Calculations on ScCu2GaO4 (space group P-31m) with LDA yield a reciprocal of the direction-averaged inverse hole effective mass of 2.227 m₀.

Calculations on the molybdenum indium sulfide Mo4InS8 (space group F-43m) with rev-vdW-DF2 (remark: doubtful) yield a mean density of states in a window of roughly ±0.4 eV centred on EF of 0.372 states/eV per atom and a spin polarisation near the Fermi level of -21.99 %.